compound & case & functional & remark & result \\
\hline
N$_{2}$H$_{4}$* dissociation to 2 NH$_{2}$* on Ir(211) with 1.6 ethylcyclopentadienyl (EtCp) per nm² & 1.82 nm² cell & r2SCAN+rVV10//rev-vdW-DF2 & the same calculation in rev-vdW-DF2 missed its lab check on clean surfaces' barriers & barrier height from the adsorbed reactant to the transition state 0.25 eV; reverse activation energy relative to the separately adsorbed products 2.88 eV \\
the reaction Ni(tmeda)Cl* → Ni(tmeda)* + Cl* on Ni/Si-terminated NiSi(010) (axes b < a < c) & tmeda: tetramethylethylenediamine & optB88-vdW//rev-vdW-DF2 & the same calculation in rev-vdW-DF2 missed its lab check; only an estimate, as no saddle converged & barrier height from the adsorbed reactant to the transition state 0.20 eV \\
reaction MoH2Cp2* → MoHCp2* + H* on Mo(111) & - & r2SCAN+rVV10//rev-vdW-DF2 & the same calculation in rev-vdW-DF2 missed its lab check; an adsorbate's ring lies on the surface, and has nearly left its metal; it probably has a faster way to split & barrier height from the adsorbed reactant to the transition state 0.01 eV \\
reaction Ti(CH3)(Cp)* → Ti(CH3)* + (Cp)* on Si/Ti-terminated C54-TiSi2(131) (axes a < b < c) & - & RPBE//rev-vdW-DF2 & the saddle has no imaginary mode on a rigid slab; the surface itself rearranges; the barrier may be too low, as DFT didn't follow the whole path; a much lower path may exist; DFT didn't follow the whole path & barrier height from the adsorbed reactant to the transition state 2.01 eV \\
the reaction Al(acac)(CH3)2* → Al(CH3)2* + acac* on Al/Cu-terminated θ-CuAl2(101) & acac: acetylacetonate & optB88-vdW//rev-vdW-DF2 & the same calculation in rev-vdW-DF2 missed its lab check; the barrier may be far too high, as the path may not begin at the reactant's lowest pose; DFT didn't follow the whole path & barrier height from the adsorbed reactant to the transition state 0.73 eV; E$_{TS}$ − E(gas-phase reactant) -0.58 eV \\
reaction Al(CH$_{3}$O)(CH$_{3}$)* → Al(CH$_{3}$)* + CH$_{3}$O* on Al-terminated D0₂₃-ZrAl$_{3}$(110) & - & rev-vdW-DF2 & this method missed its lab check & barrier height from the adsorbed reactant to the transition state 0.58 eV \\
the reaction SiH3N(CH3)2* → N(CH3)2* + SiH3* on Si-terminated CoSi2(111) precovered with 16.1 Si per nm² & 1.12 nm² cell & RPBE//rev-vdW-DF2 & the reactant is unbound in this method, so this means little & barrier height from the adsorbed reactant to the transition state 0.36 eV \\
the reaction SiCl3* → SiCl2* + Cl* on Ni-terminated δ-Ni2Si(100) (axes b < a < c) precovered with 5.7 SiCl per nm² & 1.05 nm² cell & optB88-vdW//rev-vdW-DF2 & the same calculation in rev-vdW-DF2 missed its lab check on clean surfaces' barriers; the layer rearranges into a higher form than its reference, and a lower one may exist & barrier height from the adsorbed reactant to the transition state 0.09 eV; reverse activation energy relative to the separately adsorbed products 0.72 eV; ΔE$_{TS}$ relative to the clean surface (gas-phase reference for both) 0.99 eV \\
dissociation of adsorbed BH$_{2}$OC(CH$_{3}$)(CHC(CH$_{3}$)(O)) into adsorbed BHOC(CH$_{3}$)(CHC(CH$_{3}$)(O)) and an adsorbed H atom on the (10$\bar{1}$5) surface of Ru & - & RPBE//rev-vdW-DF2 & a lower, chelated state may have been missed & barrier height from the adsorbed reactant to the transition state 0.06 eV \\
surface step Ni(CH$_{2}$CHCH$_{2}$)(ads) → Ni(ads) + CH$_{2}$CHCH$_{2}$(ads) on Ni$_{2}$Al$_{3}$(10$\bar{1}$1) with Al termination & - & rev-vdW-DF2 & this method missed its lab check & barrier height from the adsorbed reactant to the transition state 0.85 eV \\
the reaction Si3H8* → SiH3SiHSiH3* + H* on Si-terminated tetragonal WSi2(112) precovered with 9.6 CO per nm² & 1.24 nm² cell & optB88-vdW//rev-vdW-DF2 & the same calculation in rev-vdW-DF2 missed its lab check on clean surfaces' barriers; the surface itself rearranges; the layer rearranges into a lower form than its reference; the layer has a lower arrangement that the search missed; counts from the reactant's rearranged layer; the top may be too high, as its layer is in a higher form than the reactant's; the search may have missed a lower arrangement of the layer; may include a further rebuilding of the surface; the layer is metastable; the top lies below the separated reactants or products & barrier height from the adsorbed reactant to the transition state 1.43 eV \\
reaction Al(CH3CH(CH2)CH3)3* → Al(CH3CH(CH2)CH3)2* + CH3CH(CH2)CH3* on Al/Ni-terminated NiAl(110) precovered with 1.8 dmap per nm² & 1.64 nm² cell, dmap: 1-dimethylamino-2-propoxide & rev-vdW-DF2 & this method missed its lab check on clean surfaces' barriers; the layer rearranges into a higher form than its reference, and a lower one may exist; the search may have missed a lower arrangement of the layer & barrier height from the adsorbed reactant to the transition state 0.62 eV \\
surface reaction Rh(CH$_{2}$CHCH$_{2}$)(CO)$_{2}$_ads → Rh(CH$_{2}$CHCH)(CO)$_{2}$_ads + H_ads on Rh(111) with 2.0 × 10¹⁴ cm⁻² of preadsorbed CH$_{2}$CHCH$_{2}$ & 1.01 nm² cell & optB88-vdW//rev-vdW-DF2 & the same calculation in rev-vdW-DF2 missed its lab check on clean surfaces' barriers & barrier height from the adsorbed reactant to the transition state 0.97 eV; E$_{TS}$ − E(gas-phase reactant) -2.27 eV; ΔE$_{TS}$ relative to the clean surface (gas-phase reference for both) 0.09 eV \\
the reaction SiFCH3* → SiCH3* + F* on Mo/Si-terminated tetragonal MoSi2(110) & - & optB88-vdW//rev-vdW-DF2 & the same calculation in rev-vdW-DF2 missed its lab check & barrier height from the adsorbed reactant to the transition state 0.51 eV \\
surface reaction MoCl$_{5}$* → MoCl$_{4}$* + Cl* over Si-terminated Mo$_{3}$Si(110) with a preadsorbed Cl density of 7.4 per nm² & 1.35 nm² cell & optB88-vdW//rev-vdW-DF2 & the same calculation in rev-vdW-DF2 missed its lab check on clean surfaces' barriers; the layer rearranges into a higher form than its reference, and a lower one may exist & barrier height from the adsorbed reactant to the transition state 1.15 eV; E$_{TS}$ − E(gas-phase reactant) 0.15 eV \\
formation of AlH(CH$_{3}$)* and CH$_{3}$* from AlH(CH$_{3}$)$_{2}$* on the Al-terminated (110) face of Al$_{3}$Ti precoated with aluminum at 17.1 at./nm² & 1.4 nm² cell & r2SCAN+rVV10//rev-vdW-DF2 & the same calculation in rev-vdW-DF2 missed its lab check on clean surfaces' barriers; the barrier may be too high, as the path starts above the reactants' lowest state & barrier height from the adsorbed reactant to the transition state 0.33 eV; reverse activation energy relative to the separately adsorbed products 0.19 eV; E$_{TS}$ − E(gas-phase reactant) -0.98 eV \\
the reaction SiBrCH3* → SiCH3* + Br* on Si-terminated Mo5Si3(110) & - & r2SCAN+rVV10//rev-vdW-DF2 & the same calculation in rev-vdW-DF2 missed its lab check & barrier height from the adsorbed reactant to the transition state 0.54 eV \\
POF$_{3}$* → PF$_{3}$* + O* on Pt(111) & - & RPBE//rev-vdW-DF2 & the barrier may be too low, as DFT didn't follow the whole path; the reactant is unbound in this method, so this means little & barrier height from the adsorbed reactant to the transition state 1.17 eV \\
the reaction SiCl2OC(CH3)(CHC(CH3)(O))* → acac* + SiCl2* on Sc/Si-terminated ScSi(010) (axes c < a < b) & acac: acetylacetonate & r2SCAN+rVV10//rev-vdW-DF2 & the same calculation in rev-vdW-DF2 missed its lab check; the barrier may be too low, as DFT didn't follow the whole path & barrier height from the adsorbed reactant to the transition state 1.00 eV \\
reaction Hf(CpH)(NH2)Cl* → Hf(CpH)Cl* + NH2* on Hf/N-terminated HfN(100) & - & optB88-vdW//rev-vdW-DF2 & the same calculation in rev-vdW-DF2 missed its lab check & barrier height from the adsorbed reactant to the transition state 1.12 eV \\
the reaction RuCl4* → RuCl3* + Cl* on Al-terminated RuAl(100) precovered with 2.8 CH3CH(CH2)CH3 per nm² & 1.07 nm² cell & r2SCAN+rVV10//rev-vdW-DF2 & the same calculation in rev-vdW-DF2 missed its lab check on clean surfaces' barriers; the layer rearranges into a higher form than its reference, and a lower one may exist; may be bound too weakly, as this method favours another spin & barrier height from the adsorbed reactant to the transition state 0.41 eV \\
reaction Al(N(CH3)2)Cl* → Al(N(CH3)2)* + Cl* on Al/Cu-terminated η2-CuAl(001) (axes b < c < a) & - & r2SCAN+rVV10//rev-vdW-DF2 & the same calculation in rev-vdW-DF2 missed its lab check & barrier height from the adsorbed reactant to the transition state 0.81 eV \\